m-zirconium oxide, carbon on the oxygen site, charge -2, on the O site with 4 Zr at 2.15 to 2.27 Å, atom: Zr with 6 O at 2.09 to 2.30 Å and 1 C at 2.12 Å, 2.1 Å from the defect | r²SCAN | ground-state partial charge on zirconium from Bader analysis: 2.49 e | Δq_Bader(Zr) relative to the pristine bulk: -0.17 e
HfZrO4 (space group Pc), C on O's site next to Si on Hf's site, polar orthorhombic phase, Hf and Zr in alternate (001) planes, charge -2, on the O site with 2 Hf at 2.13 to 2.25 Å and 2 Zr at 2.13 to 2.26 Å, atom: Zr with 6 O at 2.11 to 2.40 Å and 1 C at 2.17 Å, 2.2 Å from the defect | r²SCAN | ground-state partial charge on zirconium from Bader analysis: 2.52 e | Δq_Bader(Zr) relative to the pristine bulk: -0.15 e